[ωB97M-V//ωB97X-D3(BJ)] gaseous Mo(SiH2Cl)Cl3 (remark: the singlet is spin-contaminated, so the true gap may be twice this): E(singlet) − E(triplet) = 37.9 kJ mol⁻¹
[ωB97M-V//ωB97X-D3(BJ)] gaseous Mo(NH2O)(OH)I2 (remark: the singlet is spin-contaminated, so the true gap may be twice this): E(singlet) − E(triplet) = 34.2 kJ mol⁻¹
[PBE0-D3(BJ)//ωB97X-D3(BJ)] gaseous Rh(acac)(NH2)2, acac: acetylacetonate (remark: the singlet is spin-contaminated, so the true gap may be twice this): E(singlet) − E(triplet) = 18.3 kJ mol⁻¹
[r2SCAN-D4//ωB97X-D3(BJ)] gaseous Mo(SiH3)I3 (remark: the singlet is spin-contaminated, so the true gap may be twice this): E(singlet) − E(triplet) = 37.0 kJ mol⁻¹
[r2SCAN-D4//PBE0-D3(BJ)] gaseous [W(OEt)5]2 (remark: a ground state's spin is unsure): E_S − E_T = -41.3 kJ mol⁻¹
[r2SCAN-D4//PBE0-D3(BJ)] gaseous Co(acac)(cod), acac: acetylacetonato, cod: 1,5-cyclooctadiene (remark: a ground state's spin is unsure): E_S − E_T = -14.5 kJ mol⁻¹
[ωB97M-V//PBE0-D3(BJ)] gaseous Ru(acnac)2, acnac: 4-methylamino-3-penten-2-onato: E_S − E_T = 33.7 kJ mol⁻¹
[PBE0-D3(BJ)//ωB97X-D3(BJ)] gaseous Mo(CH3O)(OH)Cl2 (remark: the singlet is spin-contaminated, so the true gap may be twice this): E(singlet) − E(triplet) = 35.2 kJ mol⁻¹
[r2SCAN-D4//ωB97X-D3(BJ)] gaseous Co(HCOO)(CO)2 (remark: the singlet is spin-contaminated, so the true gap may be twice this): E(singlet) − E(triplet) = 6.0 kJ mol⁻¹
[ωB97M-V//ωB97X-D3(BJ)] gaseous NiH(EtCp) (remark: the singlet is spin-contaminated, so the true gap may be twice this): E(singlet) − E(triplet) = 36.1 kJ mol⁻¹
[PW6B95-D3(BJ)//ωB97X-D3(BJ)] gaseous WCp2 (remark: the singlet is spin-contaminated, so the true gap may be twice this; strong spin-orbit coupling is left out): E(singlet) − E(triplet) = 16.2 kJ mol⁻¹
[PBE0-D3(BJ)] gaseous Pd(EtCp)2 (remark: a ground state's spin is unsure): E_S − E_T = -0.5 kJ mol⁻¹
[ωB97M-V//ωB97X-D3(BJ)] gaseous Ni(acac)2, acac: acetylacetonate (remark: a ground state's spin is unsure): E(singlet) − E(triplet) = 2.5 kJ mol⁻¹
[PW6B95-D3(BJ)//ωB97X-D3(BJ)] gaseous Mo(NH2O)(OH)Cl2 (remark: the singlet is spin-contaminated, so the true gap may be twice this): E(singlet) − E(triplet) = 32.3 kJ mol⁻¹
[ωB97M-V//ωB97X-D3(BJ)] gaseous PtHF5 (remark: the singlet is spin-contaminated, so the true gap may be twice this; a species has a lower, rearranged form; strong spin-orbit coupling is left out): E(singlet) − E(triplet) = 7.3 kJ mol⁻¹
[PW6B95-D3(BJ)//ωB97X-D3(BJ)] gaseous Rh(EtCp) (remark: the singlet is spin-contaminated, so the true gap may be twice this): E(singlet) − E(triplet) = 24.5 kJ mol⁻¹
[PBE0-D3(BJ)//ωB97X-D3(BJ)] gaseous IrHCl2 (remark: the singlet is spin-contaminated, so the true gap may be twice this; strong spin-orbit coupling is left out): E(singlet) − E(triplet) = 20.8 kJ mol⁻¹
[PW6B95-D3(BJ)//ωB97X-D3(BJ)] gaseous RhCl2I: E(singlet) − E(triplet) = 11.7 kJ mol⁻¹
[r2SCAN-D4//ωB97X-D3(BJ)] gaseous Mo(CH3)I3 (remark: the singlet is spin-contaminated, so the true gap may be twice this): E(singlet) − E(triplet) = 43.6 kJ mol⁻¹
[PW6B95-D3(BJ)//ωB97X-D3(BJ)] gaseous RhO(acac), acac: acetylacetonate (remark: the singlet is spin-contaminated, so the true gap may be twice this): E(singlet) − E(triplet) = 24.8 kJ mol⁻¹
[PW6B95-D3(BJ)//ωB97X-D3(BJ)] gaseous PtOCl2(CO) (remark: the singlet is spin-contaminated, so the true gap may be twice this; strong spin-orbit coupling is left out): E(singlet) − E(triplet) = 34.6 kJ mol⁻¹
[r2SCAN-D4//ωB97X-D3(BJ)] gaseous WCl4 (remark: the singlet is spin-contaminated, so the true gap may be twice this; strong spin-orbit coupling is left out): E(singlet) − E(triplet) = 39.4 kJ mol⁻¹
[r2SCAN-D4//ωB97X-D3(BJ)] gaseous RuO(tmm)(CO)2, tmm: trimethylenemethane (remark: the singlet is spin-contaminated, so the true gap may be twice this; a species has a lower, rearranged form): E(singlet) − E(triplet) = 29.3 kJ mol⁻¹
[ωB97M(2)//PBE0-D3(BJ)] gaseous PdCp2 (remark: a ground state's spin is unsure): E_S − E_T = -7.7 kJ mol⁻¹
[PW6B95-D3(BJ)//ωB97X-D3(BJ)] gaseous Rh(CH3)Cl2: E(singlet) − E(triplet) = 12.0 kJ mol⁻¹
[r2SCAN-D4//ωB97X-D3(BJ)] gaseous Mo(N(CH3)2)Cl3 (remark: the singlet is spin-contaminated, so the true gap may be twice this): E(singlet) − E(triplet) = 34.4 kJ mol⁻¹
[ωB97M-V//ωB97X-D3(BJ)] gaseous NiHCl (remark: the singlet is spin-contaminated, so the true gap may be twice this): E(singlet) − E(triplet) = 43.7 kJ mol⁻¹
[ωB97M(2)//PBE0-D3(BJ)] gaseous Co(acac)(C2H4)2, acac: acetylacetonato (remark: a ground state's spin is unsure): E_S − E_T = -69.8 kJ mol⁻¹
[ωB97M-V//PBE0-D3(BJ)] gaseous MoH(NMe2)3 (remark: a ground state's spin is unsure): E_S − E_T = 0.7 kJ mol⁻¹
[PW6B95-D3(BJ)//ωB97X-D3(BJ)] gaseous Ir(CH3)Cl2 (remark: the singlet is spin-contaminated, so the true gap may be twice this; strong spin-orbit coupling is left out): E(singlet) − E(triplet) = 25.4 kJ mol⁻¹
[r2SCAN-D4//ωB97X-D3(BJ)] gaseous Ru(OH)2F4 (remark: the singlet is spin-contaminated, so the true gap may be twice this; spin-contaminated): E(singlet) − E(triplet) = 12.9 kJ mol⁻¹